PBEsol + transition-state theory with r2SCAN vibrations gives the Cu vacancy on Al-terminated θ-CuAl2(001) (ideal cut, lowest-energy termination) (remark: the same calculation in r2SCAN missed its lab check on pure metals' adatoms; its lowest form is Al vacancy plus Al on Cu's site) a log₁₀(Dd / cm² s⁻¹) at 300 °C of -8.3, a log10(δD_s / cm³ s⁻¹) at 100 °C, stoichiometric crystal of -30.5, a log10(δD_s / cm³ s⁻¹) at 300 °C, stoichiometric crystal of -22.8 and a log10(δD_s / cm³ s⁻¹) at 400 °C, stoichiometric crystal of -20.7.
ωB97M-V//PBE0-D3(BJ) gives the gas-phase reaction SnMe3(OMe) → SnMe2(OMe) + Me a BDE_298 of 288.8 kJ/mol, a Gibbs free energy of reaction at 298 K and 1 bar of 241 kJ/mol, a Gibbs free energy of reaction at 500 K and 1 bar of 207 kJ/mol and a Gibbs free energy of reaction at 700 K and 1 bar of 174 kJ/mol.
ωB97M-V//ωB97X-D3(BJ) gives the gas-phase EI fragmentation pathway NbH5 + e⁻ → NbH4 + H⁺ + 2e⁻ (remark: not checked against measurements) a thermodynamic threshold energy at 0 K of 15.77 eV.
HSE06 gives Hf-substitutional Si in freestanding ML 1T-HfS2 (remark: not checked against measurements) a formation energy when neutral (from diamond-structure Si and hcp Hf) of 4.33 eV.
LAK on r2SCAN geometries predicts that C-substituted SiGe (F-43m, 1.56% C occupancy on the Si site, 3.7×10²⁰ cm⁻³) (atomically ordered alloy, neutral dopants on a regular lattice, r2SCAN cell of the dopant-free crystal, SOC off) (remark: not checked against measurements) has a folding-corrected conduction band slope dE/dk relative to the undoped band's, at the energy one electron per dopant would fill up to of 0.95, an unfolded conduction band (CB) weight at the Fermi level for an electron density equal to the dopant density of 68 %, a fraction of conduction-band weight on carbon at the level one electron per dopant would fill to of 5.9 % and a percentage contribution of the replaced atom to the undoped conduction band, at the level it would fill to if each dopant gave one electron of 0.7 %.
r²SCAN predicts that a Cr atom occupying a Ga lattice site in monoclinic Ga2O3 (most stable geometry for each charge state) (remark: its two charges lie on unlike sites or axes; not checked against measurements) has a (2+/+) charge transition level above the VBM of 0.45 eV, a pressure derivative of the (+2/+1) level position above the valence-band maximum of -18 meV/GPa and a d(EC − ET)/dp, +2/+1 level of 63 meV/GPa.
r2SCAN on r2SCAN+rVV10 geometries gives a Cl atom (in Cl5Si2; bonded to Si, and to Zn of the surface) of reacted Si2Cl6 (split into Cl5Si2 (on O and Zn) and Cl (on Ga)) on bare, unpassivated amorphous InGaZnO4 (adsorbed at a surface density of 0.86 × 10¹⁴ per cm²) (remark: one small patch, and a learned potential made the glass; other products may be lower) a ground-state Bader charge of Cl of -0.71 e, a Q_Bader of Cl (final state, incl. core-hole charge) of -0.02 e and a Bader electrons gained by the adsorbate upon core-hole creation (overestimates the charge transfer) of 0.15.
one-shot HSE06 on r2SCAN+rVV10 orbitals and geometries predicts that a free-standing (01-11) film of 6 cation layers cut from hexagonal (P-3m1) La2O3 (indexed on a 3.9 × 3.9 × 6.1 Å cell, 2×1 cell, with 1 H2O taken up on each face per 55 Å² cell) (remark: the same calculation in r2SCAN+rVV10 missed its lab check) has an E_surf (mean of both faces, relative to the crystal and free H2O at 0 K) of 0.21 J m⁻² and an adsorption energy per H2O relative to the bare film (negative if favorable) of -1.579 eV.
CCSD(T) with measured sublimation enthalpies and rev-vdW-DF2's formation energy of the solid predicts that the reaction 2 AlH3(N(CH3)3)(g) + Rh(CH2CHCH2)(CO)2(g) → RhAl(s) + AlH2(CH2CHCH2)(g) + 2 N(CH3)3(g) + 2 CO(g) + 2 H2(g) has a reaction enthalpy at 298 K of -0.67 eV.
transition-state theory on r2SCAN+rVV10 gives the reaction PH3(g) → PH2* + H* (dissociative adsorption) at two bonded surface atoms (bare Ge and bare Ge) on otherwise H-covered Si(110) (1.25 nm² cell) (remark: this method missed its lab check on barriers) a base-10 logarithm of the rate constant (s⁻¹) at 800 °C, with the adsorbed state as the initial state of 9.2 and a base-10 logarithm of the rate constant (s⁻¹) at 1000 °C, with the adsorbed state as the initial state of 9.7.
r2SCAN+rVV10 predicts that one H2O molecule on a freestanding h-BN monolayer with one hydrogen-passivated nanopore (a six-atom hexagon removed, 6 rim atoms, one H per rim atom) (at the bottom of the physisorption potential well) has a minimum distance between O of the molecule and H of the sheet of 2.63 Å, a longest O-H bond length in the molecule of 0.969 Å, a maximum atomic displacement in the sheet of 0.54 Å and a magnetic moment from the integrated net spin density of 0.00 μB.
RPBE on rescaled r2SCAN geometries predicts that an interstitial N atom in Al [Fm-3m] (at 1 bar N2, assuming no compound formation) (remark: the same calculation in r2SCAN missed its lab check on heats of solution; beyond the dilute limit, so only a formal value) has a log₁₀ solubility of N (N/host atomic ratio) at 100 °C of 0.3 and a log₁₀ solubility of N (N/host atomic ratio) at 400 °C of -1.8.
r2SCAN + a Boltzmann size-effect model gives cubic Al3Zr (single-crystalline, (110) top surface, I ∥ [001], specularity parameter p = 0 at all surfaces) (remark: not checked against measurements; its bulk resistivity comes from a calculation that missed its lab check) a resistivity at 295 K for a film thickness of 5 nm of 19.5 μΩ·cm, a resistivity at 295 K for a film thickness of 10 nm of 14.7 μΩ·cm and a resistivity at 295 K for a film thickness of 20 nm of 12.2 μΩ·cm.
optB88-vdW//PBE0-D3(BJ) predicts that the gas-phase reaction Ir(MeCp)(cod) → IrH(cod) + cyclo[C(CH2)CHCHCHCH] (cod: 1,5-cyclooctadiene) (remark: not checked against measurements) has a 298 K enthalpy of reaction of 312.4 kJ/mol.
HSE06 predicts that substitutional N at the O site in a-InGaZnO with In:Ga:Zn = 1:1:2 (O site, defect-free cell: d(O–Zn) = 1.98, 2.13 Å, d(O–In) = 2.11, 2.21 Å) (remark: a learned potential made the glass; not checked against measurements, and a related check on crystals missed; one site in one model) has a (+/−) charge transition level above the VBM of 1.53 eV.
r²SCAN predicts that a Ga atom (with a share of the trapped electrons; neighbours O at 1.88, 1.89 and 1.94 Å; nearest metal Zn at 2.75 Å; 1.46 Å from the defect) at an O vacancy (charge 0; the missing O was bonded to 2 In, 1 Ga and 1 Zn; nearest metals Ga at 1.5 Å, In at 1.9 Å, Zn at 2.0 Å, In at 2.6 Å and Ga at 3.0 Å) in amorphous In-Ga-Zn-O (In:Ga:Zn = 3:1:2) (remark: a learned potential made the glass) has a sphere-projected s population difference for the same atom (defective minus defect-free) of 0.10.
scalar-relativistic MP2 gives a two-atom system of uncharged S and Os in free space (lowest-energy state found, separate α and β spatial orbitals) (remark: unlike r2SCAN's) an excess of α over β electrons at an interatomic distance of 1.1 Å of 0.00 and an excess of α over β electrons at an interatomic distance of 1.8 Å of 0.00.
ωB97M-V//r2SCAN+rVV10 gives the reaction AsH3 → AsH2* + H* (opening one of the surface's Si-Si bonds) on Si(100)-(2×1) with two Cl per dimer, one on each dimer atom (slab cell with a surface area of 1.18 nm²) (remark: r2SCAN+rVV10 missed its lab check on barriers) a surface reaction barrier starting from the adsorbed state of 2.22 eV and a ΔE‡ relative to the separated reactants of 2.06 eV.
ωB97M-V//ωB97X-D3(BJ) gives the gas-phase dissociative electron attachment e⁻ + SnH3Br → SnH3⁻ + Br (remark: not checked against measurements) a thermodynamic threshold energy at 0 K of 1.47 eV.
r2SCAN+rVV10 predicts that the etch step (*O)3Si(CH3) + HF(g) + NH3(g) → (*O)3SiF + CH4(g) + NH3(g) (HF replacing CH3, with NH3 as the proton's relay) on SiO2 (amorphous, Si-CH3 coverage 4.1 nm⁻²) (reacting Si initially has nearest neighbors O at 1.61, 1.64 and 1.66 Å and C at 1.84 Å and loses its bond to the one at 1.84 Å, 1.45 nm² cell) (remark: may include the release of crowding strain; one patch of a glass that a learned potential made; one site of one small amorphous model) has a new Si-F bond length in the product of 1.58 Å.
RPBE//rev-vdW-DF2 gives Co(PF3)4 adsorbed on Si-terminated CoSi2(111) (remark: the same calculation in rev-vdW-DF2 missed its lab check; the surface itself rearranges) a ΔE_form (ref. Co(s), HF(g), PH3(g), H2(g)) of -4.32 eV.
RPBE predicts that a lone ruthenium adatom on a pseudomorphic Ni monolayer film on Cu(100) (remark: the same calculation in r2SCAN+rVV10 missed its lab check on metal adatoms; the adatom is metastable, as it's lower once it enters or rearranges the surface; the added element's arrangement is assumed) has an atomic adsorption energy with respect to the isolated atom (negative means binding) of -4.958 eV.
HSE06 gives wurtzite ZnO with S on 2.08% of the anion sites (stress-free, Zn48O47S cell) (remark: not checked against measurements) a longitudinal wave velocity along the c axis at constant electric displacement of 6.43 km s⁻¹.
RPBE//rev-vdW-DF2 gives the surface reaction Ti(CH3)Cl3(ad) → TiCl3(ad) + CH3(ad) on Si-terminated TiSi2(021) (C49 phase, axis order a < c < b) (remark: DFT didn't follow the whole path) an ETS relative to the gas-phase reactant of 1.23 eV.